Computed values

At the TPSS level, Nb3Rh (Pm-3n, no. 223) shows a density of electronic states g(E) within roughly 0.4 eV on either side of the Fermi level of 0.918 states/eV per atom.
According to DFT (PBEsol), Ti3RuPd4 (P4/mmm, no. 123) has a ΔHf of -0.65 eV/atom.
According to DFT (PBEsol), L12 CrNi3 (Pm-3m, no. 221) (+1% uniaxial strain parallel to [001]) has a V/N of 10.7 Å³/atom.
According to hybrid DFT (HSE06), PtAg (Pmmn, no. 59) (remark: doubtful) has a computed VBM–CBM gap of 0.00 eV.
According to vdW-DF-C09, In2ScAl2N5 (R3m, no. 160) has a computed Eg^dir of 1.210 eV.
According to OFR2, LiCa2Mg3Au6 (Cmmm, no. 65) has a density of electronic states g(E) within roughly 0.4 eV on either side of the Fermi level of 0.337 states/eV per atom.
According to PET-OMat-S (machine-learned potential), AgHg2GaS4 (I-42m) has a compression modulus of 54 GPa.
According to PET-OMat-S (machine-learned potential), Pb4S6SeTe (R3m, no. 160) has a V/N of 31.7 Å³/atom.